Formula, Space group, System, Functional, Remark, Result
AuCu2InSn4, P-3m1, "(11-20) surface plane, film thickness 10.8 Å", r2SCAN, -, surface formation energy 0.61 J/m^2
Pb3S2Se4Sn3, P-3m1, "(10-10) surface plane, film thickness 7.3 Å", HSE06, doubtful: it includes the strain energy of another functional's geometry, surface formation energy 0.23 J/m^2
Sb2Se4Sr, Fdd2, "neutral V_{Sr} defect, 28-atom cell, μ_i = μ_i(pure element)", PBEsol, doubtful, E_f 4.76 eV
W3Si4, I4/mmm, -, r2SCAN+SOC, -, E_form -0.25 eV/atom
HgS5Zn4, I-4, "neutral V_{S} defect (next to 1 Hg and 3 Zn), 30 atoms per supercell", DD-PBE0, -, computed widest gap in the density of states around E_F 3.122 eV; computed energy of the lowest unoccupied state relative to the highest occupied state 3.122 eV
calcium dioxide, Immm, "(001) surface plane, film thickness 6.8 Å", LDA, -, conduction band minimum below the vacuum level 2.41 eV
BaCoGe2Rh, I-4m2, -, optPBE-vdW, -, DOS within ~0.2 eV of E_F 0.330 states/eV per atom
Mg2GaGe, P21/m, -, r2SCAN, -, minimum interatomic distance 2.537 Å
GeLaPPd, P4/nmm, "(100) surface plane, film thickness 8.3 Å", PET-OMat-S (machine-learned potential), -, surface formation energy 1.04 J/m^2
TlHfS2F, P21/m, -, HSE06, -, lattice constant a 8.010 Å; lattice parameter b 3.694 Å; length of lattice vector c 8.630 Å
Ba2LuO6W, Fm-3m, -, PET-OMat-S (machine-learned potential), without LO-TO splitting, highest Γ-point phonon frequency 755 cm-1
gamma-BrH4N, P4/nmm, "isolated sheet, number of layers: 2", mBEEF, -, VBM depth below vacuum 7.71 eV